## CoFe (Cmmm), (1 0 0) surface, 8.3-Å-thick slab
DFT (PBE) results
DOS within ~0.2 eV of EF: 1.022 states/eV per atom
spin polarization ratio near the Fermi energy: -73.98 %
highest spin moment of any atom: 2.804 μB

## AuCd (P-6m2), (11-20) surface, 6.1-Å-thick slab
PBE+D3 results
remark: doubtful
DOS within ~0.2 eV of EF: 0.311 states/eV per atom

## Fe₃NiB₂ (Fmm2), (1 1 0) surface, 5.4-Å-thick slab
DFT-LDA results
DOS within ~0.2 eV of EF: 0.823 states/eV per atom
spin polarization ratio near the Fermi energy: -36.57 %
highest spin moment of any atom: 2.668 μB

## TiGeSi (Fdd2)
MS2 results
DOS within ~0.2 eV of EF: 0.344 states/eV per atom

## CoAgCu₃ (Imm2)
revPBE results
DOS within ~0.2 eV of EF: 0.840 states/eV per atom
spin polarization ratio near the Fermi energy: -66.80 %
highest spin moment of any atom: 1.615 μB

## TiSi (Cmmm)
DFT-LDA results
DOS within ~0.2 eV of EF: 0.601 states/eV per atom

## hcp Fe (P6₃/mmc), (0001) surface, 9.6-Å-thick slab
LDA (VWN) results
remark: doubtful
DOS within ~0.2 eV of EF: 1.662 states/eV per atom

## Ni, thin (0001)-oriented layer, ~10 Å thick, outermost Ni replaced by Au
DFT (r2SCAN) results
DOS within ~0.2 eV of EF: 0.927 states/eV per atom
spin polarization ratio near the Fermi energy: -71.66 %
highest spin moment of any atom: 0.750 μB

## WMoSi₄ (Cmme), (1 1 0) surface, 5.9-Å-thick slab
rev-vdW-DF2 results
DOS within ~0.2 eV of EF: 0.439 states/eV per atom

## Sc₂Pt₃Si₂ (Pbam), (0 1 0) surface, 4.3-Å-thick slab
DFT (PBEsol) results
DOS within ~0.2 eV of EF: 0.688 states/eV per atom

## ReCoP (Pnma), (0 1 0) surface, 7.6-Å-thick slab
WC results
DOS within ~0.2 eV of EF: 0.934 states/eV per atom

## PdBr₂ (R-3m), atomically thin sheet, 1 ML
DFT (r2SCAN) results
DOS within ~0.2 eV of EF: 2.175 states/eV per atom